Relaxed structures from a DFT study of an O vacancy near the interface of GeO2 on Ge(111)

They can include metastable forms and reference structures, such as a clean host or a free molecule. Learned potentials proposed many of the starting structures, and made any amorphous part.

A periodic cell (Ge238H8O127), relaxed in HSE06:
373
Lattice="10.0349 10.4286 0 -14.0489 10.4286 0 0.332 0.7601 27.855" pbc="T T T"
Ge -9.839 10.633 0.816
Ge 2.204 10.631 0.76
Ge -7.861 14.109 0.807
Ge 4.179 14.111 0.808
Ge -7.939 7.214 0.881
Ge 4.105 7.212 0.88
Ge -0.107 0.292 1.016
Ge 2.092 3.629 0.961
Ge -0.009 7.154 0.951
Ge -2.125 10.718 0.994
Ge 0.092 14.046 0.959
Ge -2.026 17.573 0.997
Ge -1.914 3.749 1.112
Ge -3.952 14.172 1.14
Ge -3.867 7.26 1.221
Ge -5.906 10.653 1.181
Ge 6.144 10.671 1.177
Ge -5.881 17.692 1.228
Ge -12.001 9.549 1.5
Ge 0.042 9.555 1.472
Ge -5.941 6.023 1.628
Ge 2.091 6.025 1.616
Ge 2.162 12.943 1.631
Ge -9.886 12.956 1.635
Ge -7.951 16.449 1.634
Ge 0.087 16.444 1.612
Ge -7.944 9.462 1.812
Ge 4.1 9.472 1.784
Ge -1.931 12.998 1.838
Ge 6.109 13.014 1.846
Ge 0.084 2.572 1.856
Ge -5.95 12.995 1.859
Ge -1.917 6.027 1.976
Ge -3.941 16.453 2.002
Ge -3.946 9.521 2.059
Ge 8.094 9.527 2.064
Ge 0.079 9.526 4.048
Ge -5.937 6.007 4.128
Ge 2.075 6.019 4.113
Ge -11.963 9.523 4.067
Ge -9.923 12.965 4.13
Ge 2.124 12.956 4.124
Ge -7.95 16.439 4.133
Ge 0.076 16.444 4.107
Ge 4.099 9.502 4.231
Ge 0.093 2.555 4.287
Ge -7.941 9.496 4.253
Ge -5.955 13.005 4.294
Ge -1.915 12.983 4.272
Ge 6.098 13.014 4.286
Ge -1.914 6.016 4.387
Ge -3.929 9.507 4.445
Ge -3.93 16.444 4.409
Ge 8.111 9.51 4.452
Ge 2.086 15.285 4.948
Ge 4.085 4.863 4.958
Ge -9.978 8.335 4.975
Ge 2.063 8.342 4.967
Ge -11.929 11.81 5.001
Ge 0.113 11.811 4.993
Ge 4.099 11.822 5.044
Ge -3.97 4.893 5.106
Ge 0.124 4.867 5.09
Ge -5.96 8.295 5.074
Ge 6.076 8.302 5.071
Ge -1.87 8.364 5.093
Ge -7.953 11.82 5.054
Ge -3.935 11.86 5.102
Ge 8.107 11.863 5.116
Ge -5.988 15.317 5.109
Ge -1.878 15.296 5.077
Ge -3.881 18.796 5.11
Ge 4.074 4.857 7.431
Ge 2.078 15.28 7.42
Ge 0.105 4.847 7.536
Ge -9.969 8.33 7.462
Ge -5.961 8.307 7.523
Ge 2.071 8.333 7.456
Ge 6.076 8.315 7.522
Ge -11.941 11.808 7.479
Ge -7.947 11.825 7.501
Ge 0.101 11.811 7.474
Ge 4.1 11.828 7.493
Ge -3.939 11.852 7.53
Ge 8.103 11.853 7.547
Ge -1.889 15.284 7.519
Ge -3.972 4.883 7.558
Ge -1.904 8.347 7.552
Ge -5.988 15.312 7.554
Ge -3.912 18.782 7.569
Ge 0.081 0.263 8.331
Ge -1.944 3.743 8.344
Ge 2.116 3.69 8.342
Ge -7.974 7.144 8.303
Ge 0.096 7.161 8.33
Ge 4.066 7.155 8.308
Ge -5.936 10.645 8.289
Ge -9.938 10.653 8.293
Ge -1.929 10.685 8.307
Ge 2.107 10.657 8.285
Ge 6.103 10.651 8.301
Ge -8.005 14.141 8.333
Ge 0.118 14.126 8.334
Ge 4.047 14.14 8.334
Ge -3.94 14.179 8.3
Ge -1.909 17.592 8.336
Ge -3.943 7.199 8.377
Ge -5.956 17.628 8.373
Ge -5.925 10.645 10.735
Ge -9.916 10.653 10.743
Ge 2.127 10.656 10.736
Ge 6.113 10.651 10.75
Ge -3.956 14.186 10.734
Ge -1.973 3.743 10.793
Ge 2.117 3.691 10.819
Ge -7.965 7.128 10.77
Ge 0.084 7.143 10.771
Ge 4.08 7.144 10.777
Ge -1.941 10.694 10.753
Ge 10.108 10.704 10.784
Ge -8.03 14.129 10.792
Ge 0.123 14.137 10.812
Ge 4.018 14.129 10.797
Ge -5.98 17.616 10.849
Ge -1.916 17.577 10.778
Ge -3.968 7.189 10.856
Ge -11.943 9.501 11.441
Ge 0.092 9.5 11.41
Ge -5.976 12.991 11.448
Ge -7.914 9.451 11.521
Ge 4.125 9.47 11.547
Ge -1.939 13.041 11.52
Ge 6.033 12.975 11.533
Ge 0.055 2.618 11.588
Ge -1.939 6.051 11.649
Ge -3.926 9.527 11.647
Ge 8.117 9.526 11.637
Ge -3.945 16.48 11.626
Ge -5.986 5.995 11.697
Ge 2.088 6.013 11.658
Ge -9.97 12.911 11.739
Ge 2.077 12.914 11.729
Ge -7.998 16.42 11.694
Ge 0.079 16.452 11.696
Ge -11.948 9.472 13.835
Ge 0.094 9.466 13.796
Ge -5.977 13.014 13.851
Ge -1.936 13.069 13.949
Ge 0.055 2.678 14.038
Ge -7.864 9.42 13.955
Ge 4.181 9.44 13.99
Ge 6.019 12.979 13.964
Ge -1.977 6.041 14.112
Ge 2.065 6.039 14.138
Ge -3.915 9.54 14.134
Ge 8.137 9.534 14.112
Ge -3.983 16.454 14.084
Ge -6.009 5.923 14.199
Ge -8.026 16.343 14.197
Ge 0.03 16.492 14.194
Ge -9.985 12.82 14.274
Ge 2.064 12.833 14.258
Ge 2.098 8.44 14.714
Ge -0.087 11.7 14.727
Ge -3.969 11.948 14.668
Ge 8.055 11.932 14.712
Ge -1.843 8.395 14.78
Ge -9.938 8.482 14.788
Ge -12.157 11.698 14.777
Ge -7.811 11.698 14.763
Ge -5.954 15.236 14.817
Ge -3.854 18.802 14.769
Ge -3.946 4.808 14.855
Ge -5.877 8.275 14.893
Ge 6.174 8.271 14.864
Ge 4.167 11.666 14.95
Ge -2 15.333 14.941
Ge 3.953 4.714 15.034
Ge 0.037 4.981 14.981
Ge 1.948 15.161 15.014
O -4.1 12.537 16.348
H -5.808 15.082 16.327
H -3.811 4.706 16.369
O 1.931 8.899 16.44
O -7.179 11.179 16.355
O -12.86 11.438 16.407
O -0.736 11.468 16.38
O 7.735 12.414 16.398
O -1.395 8.576 16.514
O -9.954 9.039 16.504
O -3.451 18.974 16.512
O 6.467 8.265 16.636
O 4.427 11.046 16.623
O -5.588 8.243 16.666
O 3.682 4.381 16.765
O 1.754 14.822 16.751
O 4.007 7.2 17.212
O -8.044 7.204 17.312
Ge -1.262 10.102 17.341
Ge 0.266 5.388 17.431
Ge -1.788 15.714 17.378
Ge -3.375 20.497 17.352
O -0.707 17.076 17.471
O -7.792 16.042 17.722
O -5.775 5.6 17.771
Ge -6.394 7.232 17.837
Ge 5.649 7.245 17.788
Ge -9.59 7.881 17.764
Ge 2.492 7.901 17.752
O -2.883 10.44 17.914
O 9.034 10.353 17.892
Ge -3.847 11.891 17.93
O 1.328 6.661 18.003
Ge -7.037 11.702 17.995
Ge 8.029 11.779 17.978
O -7.698 13.312 18.006
O 1.132 3.985 18.077
O 4.337 13.292 18.101
O -0.81 14.447 18.122
Ge 2.864 3.848 18.194
O -1.269 5.764 18.177
Ge 0.921 14.316 18.174
Ge 4.766 11.597 18.255
O -3.182 16.235 18.29
O -10.881 12.578 18.445
O 1.232 12.617 18.406
O -0.083 10.008 18.625
O -5.42 11.614 18.624
O -12.249 9.98 18.65
O 6.465 11.449 18.687
O -1.098 2.586 18.805
O -2.985 13.119 18.81
Ge -7.242 14.784 18.795
O -7.956 10.579 18.918
O -5.517 14.848 18.941
Ge 4.8 14.777 18.859
O -3.515 4.414 19.035
O -3.492 7.248 19.24
O 2.819 8.722 19.229
O -5.459 17.662 19.274
Ge -2.511 5.804 19.377
O 5.846 7.871 19.398
O -9.58 8.411 19.413
Ge -4.504 16.198 19.397
O 3.48 4.796 19.534
O -6.224 7.826 19.46
Ge -11.625 11.386 19.489
Ge 0.527 11.418 19.473
O 1.513 15.277 19.518
Ge 3.39 10.233 19.915
Ge -8.964 9.883 20.126
Ge -4.686 7.97 20.292
Ge 7.365 7.96 20.283
O 1.12 1.568 20.447
Ge -0.31 2.545 20.358
O -4.372 9.667 20.386
O 7.691 9.652 20.438
O -0.795 11.991 20.432
Ge -2.22 12.977 20.372
O -7.914 14.775 20.401
O -10.327 10.882 20.529
O 1.892 10.984 20.456
O 4.125 14.776 20.468
O 0.214 4.105 20.894
Ge -9.562 15.006 20.929
Ge 2.469 15.042 20.947
O -2.015 5.778 21.031
O -1.707 14.507 20.994
O -4.052 16.06 21.058
O -3.504 12.316 21.348
O 4.219 9.843 21.404
O 8.475 12.331 21.39
O 0.559 6.781 21.632
O -8.053 9.621 21.57
Ge -4.122 10.739 21.725
O -1.516 17.174 21.717
Ge -0.517 5.391 21.834
O -4.809 7.114 21.816
Ge 7.932 10.728 21.777
O -6.839 17.498 21.782
O 4.513 6.016 21.899
O -10.088 13.661 21.903
O 1.886 13.707 21.898
Ge -2.552 15.75 21.894
O 2.519 16.472 21.928
O 0.226 9.593 22.506
O -2.832 9.953 22.598
O 9.265 9.988 22.627
O -5.613 10.911 22.595
O -1.73 19.956 22.617
O 6.467 10.867 22.694
Ge -6.151 6.654 22.834
Ge 5.851 6.675 22.809
Ge 0.9 8.004 22.808
Ge -1.163 18.336 22.947
Ge 3.99 9.211 23.016
O 2.599 8.158 23.069
Ge -8.138 9.038 23.206
H -0.765 5.008 23.271
O -9.512 7.972 23.341
H -2.833 15.364 23.323
O -11.967 12.247 23.434
O 0.016 12.286 23.419
O 5.289 8.155 23.521
H -5.447 11.15 23.515
Ge -10.66 13.394 23.516
Ge 1.315 13.439 23.512
O -6.75 8.078 23.631
H 6.663 11.109 23.609
Ge 0.036 10.616 23.912
O -5.675 5.437 24.029
Ge -11.978 10.597 23.983
O -7.747 15.902 24.032
O 2.77 4.444 24.207
O 0.698 14.916 24.208
O 0.014 7.552 24.256
Ge -2.866 9.775 24.307
O 3.998 10.449 24.259
Ge -4.852 20.209 24.334
O -8.054 10.326 24.387
O -2.107 17.886 24.35
O -3.255 8.113 24.566
O -9.403 12.814 24.592
O 2.57 12.869 24.596
O -5.29 18.556 24.566
O -1.327 10.26 24.913
O -4.055 10.865 24.97
O 8.013 10.875 24.996
O -3.319 20.676 24.966
O 1.323 10.323 25.053
O -10.726 10.328 25.167
Ge 2.789 11.241 25.229
Ge -9.238 11.214 25.302
O -2.006 3.113 25.745
Ge 2.905 5.077 25.82
O -0.158 5.204 25.807
Ge -5.887 5.487 25.773
Ge 0.454 6.838 25.76
O -4.089 13.523 25.764
Ge 0.893 15.518 25.828
Ge -7.905 15.919 25.782
O -2.868 5.744 25.93
O 2.177 6.655 25.885
O -2.177 15.556 25.919
O -4.863 16.191 25.904
Ge -1.612 17.204 25.854
O 0.112 17.064 25.995
Ge -3.561 7.323 26.065
Ge -5.582 17.757 26.064
O 4.506 5.481 26.325
O -5.263 7.032 26.304
O 2.494 15.988 26.255
O -7.287 17.469 26.302
Ge -3.928 11.896 26.37
Ge 8.149 11.923 26.381
Ge -1.653 4.633 26.543
Ge -3.725 15.032 26.576
O 3.147 11.323 26.921
O -7.219 14.719 26.876
O 4.781 14.7 26.875
O -8.874 11.362 26.984
O 2.284 4.022 27.056
O -0.118 7.806 27.072
O 0.351 14.413 27.057
O -2.186 18.209 27.134
O -0.355 1.32 27.198
H -7.623 8.128 27.219
H 4.413 8.108 27.216
O -2.39 11.737 27.179
O -5.339 11.424 27.271
O 6.724 11.475 27.27
O -3.107 8.369 27.363
O -5.133 18.799 27.366
